Simulation summary

compound  case  theory  remark  result
hydroxylated monoclinic ZrO2(-111), with 4.5 bridging OH per nm²  reaction O-H* + Zr(NEtMe)4 → O-Zr(NEtMe)3* + HNEtMe (first ligand exchange), 1.33 nm² cell  transition-state theory on ωB97M-V//r2SCAN+rVV10  r2SCAN+rVV10 missed its lab check on barriers; crowded by its periodic images  log10 of the rate constant of crossing the barrier in s⁻¹ (from the adsorbed state, 100 °C) 7.1; log10 of the rate constant of crossing the barrier in s⁻¹ (from the adsorbed state, 200 °C) 8.4; log10 of the rate constant of crossing the barrier in s⁻¹ (from the adsorbed state, 300 °C) 9.2; log10 of the rate constant of crossing the barrier in s⁻¹ (from the adsorbed state, 400 °C) 9.8
amorphous SiO2 with 4.1 OH per nm²  reaction O-H* + O-SiPh(OMe)2* → (O)2SiPh(OMe)* + MeOH (later ligand exchange; following O-H* + SiPh(OMe)3 → O-SiPh(OMe)2* + MeOH; the grafted Si is bonded to one O of the surface), 1.45 nm² cell  transition-state theory on rev-vdW-DF2//r2SCAN+rVV10  r2SCAN+rVV10 missed its lab check on barriers; a lower path may exist; may be largely strain; one patch of a glass that a learned potential made  log10 of the rate constant of crossing the barrier in s⁻¹ (100 °C) -9.8; log10 of the rate constant of crossing the barrier in s⁻¹ (200 °C) -5.1; log10 of the rate constant of crossing the barrier in s⁻¹ (300 °C) -2.1; log10 of the rate constant of crossing the barrier in s⁻¹ (400 °C) 0.0